Calculated properties

GGA-PBE gives the (11-20) surface of GaAlNP (R3m) (5.3 Å film) a calculated minimum vertical band gap of 0.855 eV. GGA-PBE predicts that a boron substitutional on carbon (site 2 of 5) in SnC (R3m) (5% B doping) (remark: doubtful) has a net spin magnetic moment per cell of 0.481 μ_B and a largest single-site spin moment (m_max) of 0.082 μ_B. DFT-LDA predicts that a sulfur substitutional on selenium in cubic PdSe2 (substituted fraction x = 1/16) has a DOS within ~0.4 eV of E_F of 0.566 states/eV per atom. DFT-LDA gives MnNiZn2 (P4/mmm) a B_0 of 157 GPa. r2SCAN+rVV10 gives the (001) surface of Pd4Se (P-421c) (11.3 Å film) a calculated band-gap energy of 0.00 eV. As measured, bulk Pd4Se (P-421c) has a band gap of 0 eV (a metal, no gap). rev-vdW-DF2 gives a free-standing 2D crystal of 10H-PbI2 (2-layer) an E_vac − E_CBM of 4.06 eV. GGA-PBEsol gives the (100) surface of GeSi5 (Imm2) (3.9 Å film, hydrogen-capped) a z_max − z_min of the non-H nuclei in the slab of 1.935 Å and a shortest distance between non-H atoms of 2.342 Å. DFT-LDA gives the (11-20) surface of AlBN2 (P3m1) (t_film = 7.1 Å) (remark: doubtful: it includes the strain energy of another functional's geometry) a γ_surf of 1.34 J m-2.